## CdCl2-type magnesium chloride, sheet, 1-layer slab
rSCAN results
hole mass (harmonic mean over directions): 0.981 m_e

## Ca3Pd2Ag (P4/mmm), neutral Ag-site vacancy, supercell of 24 atoms
DFT (PBEsol) results
density of states within about 0.4 eV of the Fermi level: 0.413 states/eV per atom

## LuYO4, (010) film, ~7 Å thick, indexed on the ordered crystal's axes
HSE12 results
ionization potential: 5.56 eV

## chalcopyrite copper gallium sulfide
hybrid DFT (HSE06) results
lattice constant a: 5.365 Å
lattice constant c: 10.53 Å
observed: a = 5.36 Å (298 K)